According to DFT (PBEsol), the band of the Si-H stretch of SiH bonded to three Si (one mode per cell) at the reacting site before the step SiH2Cl2(g) → SiHCl2* + H* (at two bonded surface atoms (bare Ge and bare Ge)) on otherwise H-covered Si(110) (1.3 nm² cell) has a harmonic frequency of 2075 cm⁻¹.

According to rev-vdW-DF2, the band of the O-H stretch of OH bonded to Hf (one mode per cell) at the reacting site after the step Hf-O-H* + HfCl4 → Hf-O-HfCl3* + HCl (earlier: HfCl4 binds at O-H and loses Cl as HCl, then H2O replaces the grafted group's Cl with OH, releasing HCl (three times)) on α-cristobalite SiO2(101) with a single-silanol density of 4.9 nm⁻² (slab model with a cell area of 1.6 nm²) (remark: such values missed their lab check in r2SCAN+rVV10; the product may have lower forms) has a harmonic frequency of 3736 cm⁻¹.

According to RPBE at r²SCAN's lattice, a defect pair of substitutional carbon on the silicon site and substitutional carbon on the silicon site in β-Si3N4 (P63/m) (charge -4, C1 but nearly Cs symmetry, local vibrational mode: the 2nd highest of 5 found about its light atoms) (remark: the structure may be metastable in r2SCAN; further local modes may be missing) has a harmonic vibrational frequency of 1402 cm⁻¹.

At the rev-vdW-DF2 level, the band of the antisymmetric C-H stretch of CH3 bonded to Si (mixed with the antisymmetric C-H stretch of CH3 bonded to N; 5 modes per cell) at the reacting site after the step O-H* + SiMe2(NMe2)2 → O-SiMe2(NMe2)* + HNMe2 on hydroxylated monoclinic HfO2(-111), with 2.3 terminal OH and 2.3 bridging OH per nm² (1.3 nm² cell) (remark: such values missed their lab check in r2SCAN+rVV10; the product may have lower forms) shows an intensity-weighted mean harmonic frequency of 3002 cm⁻¹.